## RbSrCO3F [P-6m2], (11-20) surface, 7.9 Å film
SevenNet-0 (machine-learned potential) results
surface formation energy: 0.44 J/m^2

## AgCuIn4 [I422, tetragonal], (100) facet, 10.2 Å film
DFT-r2SCAN results
surface formation energy: 0.59 J/m^2

## Na2Au [I4/mcm], (100) surface, 11.1 Å film
DFT (LDA) results
remark: doubtful: it includes the strain energy of another functional's geometry
surface formation energy: 0.48 J/m^2

## ordered AlP0.5Sb0.5 [R3m, rhombohedral], (11-20) facet, 8.2 Å film
PET-MAD-S 1.6+D3(BJ) (machine-learned potential) results
surface formation energy: 0.77 J/m^2

## SrAl2Si2 [P-3m1, trigonal], (10-11) facet, 13.1 Å film
DFT-PBE results
surface formation energy: 0.88 J/m^2

## B2 CoAl [Pm-3m], (110) surface, 12.0 Å film
SevenNet-0 (machine-learned potential) results
surface formation energy: 1.99 J/m^2

## ZrV2N3 [P-3m1], (10-10) surface, 7.8 Å film
DFT-PBEsol results
surface formation energy: 2.15 J/m^2

## HfFeSi [Pnma], (010) surface, 3.9 Å film
DFT-PBEsol results
remark: doubtful
surface formation energy: 2.74 J/m^2

## Ni2CuSn [Ama2, orthorhombic], (100) facet, 6.5 Å film
RPBE results
remark: doubtful: it includes the strain energy of another functional's geometry
surface formation energy: 1.17 J/m^2

## FeCu4Al5 [C2/m, monoclinic], (010) facet, 6.0 Å film
DFT-PBEsol results
surface formation energy: 1.65 J/m^2

## TiVO4 [Cmmm], (010) surface, 6.4 Å film
DFT (LDA) results
surface formation energy: 0.56 J/m^2

## SrNi2As2 [I4/mmm, tetragonal], (101) facet, 11.6 Å film
SevenNet-0 (machine-learned potential) results
surface formation energy: 0.57 J/m^2

## PtNiSi2 [Pmc2_1, orthorhombic], (010) facet, 5.7 Å film
SevenNet-l3i5 (machine-learned potential) results
surface formation energy: 1.80 J/m^2

## monoclinic CoGe [C2/m], (110) surface, 10.7 Å film
RPBE results
remark: doubtful: it includes the strain energy of another functional's geometry
surface formation energy: 1.35 J/m^2

## In2GaAl2Sb5 [R3m], (11-20) surface, 6.8 Å film
DFT-PBE results
surface formation energy: 0.44 J/m^2

## Ir2ZnB2 [I4/mmm, tetragonal], (101) facet, 5.8 Å film
MACE-MPA-0 (machine-learned potential) results
surface formation energy: 1.82 J/m^2

## LaH3 [Fm-3m], (110) surface, 11.7 Å film
PBE+D3(BJ) results
remark: doubtful: it includes the strain energy of another functional's geometry
surface formation energy: 1.04 J/m^2

## ZrSnO4 [I4_1/amd, tetragonal], (001) facet, 5.2 Å film
LAK results
remark: doubtful: it includes the strain energy of another functional's geometry
surface formation energy: 2.28 J/m^2

## Al2PAs [R3m], (11-20) surface, 7.9 Å film
vdW-DF-cx results
remark: doubtful: it includes the strain energy of another functional's geometry
surface formation energy: 1.03 J/m^2

## germanium(II) sulfide [R3m, rhombohedral], (11-20) facet, 15.0 Å film
RPBE results
remark: doubtful: it includes the strain energy of another functional's geometry
surface formation energy: -0.05 J/m^2

## MoGeSi [I4mm, tetragonal], (110) facet, 11.5 Å film
DFT (LDA) results
surface formation energy: 2.34 J/m^2

## CrB-type BaPb, (001) facet, 14.4 Å film
RPBE+D3 results
remark: doubtful: it includes the strain energy of another functional's geometry
surface formation energy: 0.48 J/m^2

## ReGe2 [C2/m, monoclinic], (100) facet, 8.0 Å film
DFT-PBEsol results
surface formation energy: 1.83 J/m^2

## bcc elemental iron, (110) facet, 5.9 Å film
SevenNet-l3i5 (machine-learned potential) results
surface formation energy: 2.26 J/m^2
experimental value: Fe (δ, Im-3m): mean surface energy = 2.08 J/m² (polycrystal)